trigonal ordered Cd0.5Hg0.5S (space group P3m1) (uniaxial strain ε = -1% along [0001]) was studied in PBE, where its frequency of the lowest Γ-point optical mode (negative values denote imaginary frequencies) equals 30.67 1/cm.

Within PET-MAD-S 1.6 (machine-learned potential), a nanosheet of Si3H (-2% in-plane biaxial strain) is found to have a strain energy of 8.254 meV per atom and a mean in-plane 2D stress (positive = tensile) of -4.302 N/m.

Within r2SCAN+rVV10, trigonal Al5BN6 (space group P3m1) (at a pressure of 7.5 GPa) is found to have a hole effective mass (harmonic mean over directions) of 0.846 mₑ.

Within PBEsol, rhombohedral FeIr (space group R-3m) ((0001) plane strained biaxially by -3%) is found to have a mean atomic volume of 12.2 Å3/atom.